Computed values

Q: What does DFT-r2SCAN give for UCrP (space group P2_1/m)?
A: The electron occupation of the 3p subshell per phosphorus atom is 3.4 and the P 3p-band center vs. EF (occupied states) is -4.41 eV.

Q: What does r2SCAN+rVV10 give for C12H10Cu3N36O2 (space group P-1)?
A: The E_f is 0.04 eV atom⁻¹.

Task: estimate the DFT-r2SCAN result for Ag4ZrS4 (space group I-42m).
Answer: mh* (ab plane) 1.3 m0 and c-axis hole effective mass 50 m0

Q: What does DFT-r2SCAN give for ZrRu2P2 (space group I4/mmm)?
A: The Zr 4d PDOS at EF (states/eV/Zr atom) is 0.59, the Ru 4d PDOS at EF (states/eV/Ru atom) is 0.36 and the P 3p PDOS at EF (states/eV/P atom) is 0.087.